## CuInS₂, (010)-oriented film, about 8 Å thick (on the ordered crystal's own axes)
WC results
ionization potential: 5.35 eV

## BaCoTe₂O₈(100) surface (C2/m, No. 12), 12.7 Å film
r²SCAN+rVV10 results
ionization potential: 5.23 eV

## Sn2PtS4Se2, neutral S vacancy (site 2 of 4) in a sheet, 27-atom cell
HSE12 results
remark: doubtful
ionization potential: 6.09 eV

## YSc₂N₃(100) surface (Cmcm, No. 63), 11.4 Å film
HSE06 results
ionization potential: 3.93 eV

## InAl₃N₄(112̄0) surface (R3m, No. 160), 8.0 Å film
r2SCAN results
ionization potential: 5.31 eV

## SrZnO₂(010) surface (Pnma, No. 62), 8.3 Å film
HSE06 results
ionization potential: 5.00 eV

## Mg₅CdS₆(010) surface (C2/m, No. 12), 16.6 Å film
PBEsol results
ionization potential: 4.89 eV

## Cs₂RbMnO₄(100) surface (Imm2, No. 44), 6.3 Å film
r2SCAN results
ionization potential: 2.95 eV

## InGaAlP3 (Cc), (010) surface, 17.8 Å film
HISS results
ionization potential: 6.08 eV

## SiTe₂, neutral Si vacancy defect in a sheet, 24-atom cell
mBEEF results
ionization potential: 5.43 eV

## TlSe-type InGaTe₂(100) surface, 8.3 Å film
LDA results
ionization potential: 5.33 eV

## Cs₂RuCl₆(110) surface (Fm3̄m, No. 225), 3.6 Å film
HSE06 results
ionization potential: 6.77 eV

## BaZn₂Sb₂(112̄0) surface (P3̄m1, No. 164), 6.8 Å film
optB88-vdW results
ionization potential: 3.38 eV

## Ga₅PAs₃Sb(112̄0) surface (R3m, No. 160), 8.1 Å film
HISS results
ionization potential: 5.53 eV

## In₂SSe₂, Te substitutional on Se (site 1 of 2) in a sheet, 1 in 8
TASK results
ionization potential: 6.17 eV

## CsHO(100) surface (Pnma, No. 62), 8.8 Å film
LDA results
ionization potential: 3.92 eV

## Pb₂O₃(112̄0) surface (R3̄, No. 148), 8.6 Å film
PBEsol results
ionization potential: 6.01 eV

## BaSrMg₂Bi₄(100) surface (I4mm, No. 107), 9.3 Å film
HSE06 results
ionization potential: 3.85 eV

## CuHgO₂(010) surface (C2/m, No. 12), 4.5 Å film
HSE12 results
remark: doubtful: this k-mesh is coarse for a metal
ionization potential: 6.10 eV

## Na₄TlI₅(010) surface (Immm, No. 71), 9.9 Å film
PBEsol+D3 results
ionization potential: 5.54 eV

## beta-LaS₂(100) surface, 12.1 Å film
PBEsol results
ionization potential: 4.27 eV

## Be₂HgZnTe₄(112̄0) surface (P3m1, No. 156), 4.2 Å film
HISS results
ionization potential: 6.46 eV

## GdNbO4 (I41/a), (001) surface, 11.0 Å film
HSEsol results
ionization potential: 8.25 eV

## CsClF(110) surface (I4/mmm, No. 139), 12.0 Å film
SOGGA results
ionization potential: 5.90 eV